Q: What does full matrix elements in PBEsol, on HSE06's bands give for Ba2PCl (R-3m, No. 166) (carriers: holes)?
A: The hole mobility calculated with full matrix elements is 1 cm²/(V s).